Computed values

Crystal, Space group, Case, Method, Remark, Result
In₃Al₃P₂As₄, P3m1, -, SevenNet-l3i5 (machine-learned potential), -, minimum optical phonon frequency ω_min at the Γ point (imaginary modes negative) 32.71 cm⁻¹
Ca4HgPb2, R-3m, -, SevenNet-l3i5 (machine-learned potential), -, minimum optical phonon frequency ω_min at the Γ point (imaginary modes negative) 34.11 cm⁻¹
HfSi₃C₄, Amm2, -, GFN1-xTB (tight binding), -, minimum optical phonon frequency ω_min at the Γ point (imaginary modes negative) 104.7 cm⁻¹
Cr₂TaNbC₄, P2/m, -, MACE-MPA-0 (machine-learned potential), -, minimum optical phonon frequency ω_min at the Γ point (imaginary modes negative) -100.5 cm⁻¹
Pb2ZnSSe2, I4mm, -, PET-OMAD-S (machine-learned potential), -, minimum optical phonon frequency ω_min at the Γ point (imaginary modes negative) -106.4 cm⁻¹
NaRuFeP₂, I-4m2, -, PET-OMat-S (machine-learned potential), -, minimum optical phonon frequency ω_min at the Γ point (imaginary modes negative) 175.9 cm⁻¹
Sc₂Bi₂TeSe, P4mm, -, HSE06, -, minimum optical phonon frequency ω_min at the Γ point (imaginary modes negative) -67.92 cm⁻¹
VMo₃, Fm-3m, -, GGA-PBEsol, -, minimum optical phonon frequency ω_min at the Γ point (imaginary modes negative) 224.7 cm⁻¹; reflectance at 589 nm 57.25 %; refractive index at a wavelength of 193 nm 0.733
MgHf₄Co₅, P4/mmm, -, MACE-MPA-0 (machine-learned potential), -, minimum optical phonon frequency ω_min at the Γ point (imaginary modes negative) 40.62 cm⁻¹
PbAgTeF, P4/nmm, -, r²SCAN, -, minimum optical phonon frequency ω_min at the Γ point (imaginary modes negative) 29.73 cm⁻¹
arsenic(III) chloride, R-3, P = 6 GPa, r2SCAN+D3(BJ), -, minimum optical phonon frequency ω_min at the Γ point (imaginary modes negative) 87.01 cm⁻¹
ScPt₂Ag, P4/mmm, -, GGA-PBEsol, -, minimum optical phonon frequency ω_min at the Γ point (imaginary modes negative) 117.2 cm⁻¹
HgZnSSe, R3m, "+3% biaxial strain in (0001), no Poisson relaxation", GGA-PBEsol, -, minimum optical phonon frequency ω_min at the Γ point (imaginary modes negative) 36.93 cm⁻¹
NbAgSi₂, P4/nmm, -, HSE06, -, minimum optical phonon frequency ω_min at the Γ point (imaginary modes negative) 15.19 cm⁻¹
TaVSi₂As₂, P4mm, -, PET-OMAD-S (machine-learned potential), -, minimum optical phonon frequency ω_min at the Γ point (imaginary modes negative) 125.9 cm⁻¹
Hf2CoCu3Al2, P3m1, -, MACE-MPA-0 (machine-learned potential), -, minimum optical phonon frequency ω_min at the Γ point (imaginary modes negative) 84.68 cm⁻¹
ordered Mg₀.₈Zn₀.₂Se, R3m, -, PET-OMAD-S (machine-learned potential), -, minimum optical phonon frequency ω_min at the Γ point (imaginary modes negative) 27.39 cm⁻¹
NiPdGe₂, P2₁/m, -, GGA-PBEsol, -, minimum optical phonon frequency ω_min at the Γ point (imaginary modes negative) 97.13 cm⁻¹
orthoenstatite magnesium metasilicate, -, shear strain of +3% between the [010] and [001] directions, r²SCAN, -, minimum optical phonon frequency ω_min at the Γ point (imaginary modes negative) 83.15 cm⁻¹
Fe₅Hg, Cmmm, -, MACE-MPA-0 (machine-learned potential), -, minimum optical phonon frequency ω_min at the Γ point (imaginary modes negative) 67.00 cm⁻¹
ordered In₀.₅Al₀.₅As, P3m1, biaxially strained by -1% in the (11-20) plane, HSE06, -, minimum optical phonon frequency ω_min at the Γ point (imaginary modes negative) 56.52 cm⁻¹
PbTi₄O₉, C2, -, GGA-PBEsol, -, minimum optical phonon frequency ω_min at the Γ point (imaginary modes negative) 52.33 cm⁻¹; mean high-frequency relative permittivity 5.451; polarization-averaged long-wavelength refractive index 2.335
C₂H₅Cl, P2₁/c, P = 1 GPa, r2SCAN+D3(BJ), -, minimum optical phonon frequency ω_min at the Γ point (imaginary modes negative) 33.63 cm⁻¹
TiSn, P6₃/mmc, -, PET-OMAD-S (machine-learned potential), -, minimum optical phonon frequency ω_min at the Γ point (imaginary modes negative) 71.41 cm⁻¹
C20H12N4S4, C2/c, at 2 GPa, PET-OMat-S+D3(BJ) (machine-learned potential), -, minimum optical phonon frequency ω_min at the Γ point (imaginary modes negative) 36.77 cm⁻¹
ZnPbSn₂O₆, R3, -, MACE-MPA-0 (machine-learned potential), -, minimum optical phonon frequency ω_min at the Γ point (imaginary modes negative) 67.31 cm⁻¹
CoPt2Pd, P4/mmm, -, GGA-PBEsol, -, minimum optical phonon frequency ω_min at the Γ point (imaginary modes negative) 86.09 cm⁻¹
VMnCoNi, Pmmm, -, r²SCAN, doubtful: it relaxed to a cell whose proportions differ from the given one's by over 8%, minimum optical phonon frequency ω_min at the Γ point (imaginary modes negative) 195.7 cm⁻¹
Sr₂Zn₃Al₅, P-4m2, -, GGA-PBEsol, -, minimum optical phonon frequency ω_min at the Γ point (imaginary modes negative) 70.08 cm⁻¹
YAgSe₂, P-42₁m, -, PET-OMat-S+D3(BJ) (machine-learned potential), -, minimum optical phonon frequency ω_min at the Γ point (imaginary modes negative) 43.68 cm⁻¹
Ga₂AlAs₃, I-4m2, -, PET-OMat-S (machine-learned potential), -, minimum optical phonon frequency ω_min at the Γ point (imaginary modes negative) 73.09 cm⁻¹
Pt4NiHg, P4/mmm, -, LDA, -, minimum optical phonon frequency ω_min at the Γ point (imaginary modes negative) 52.69 cm⁻¹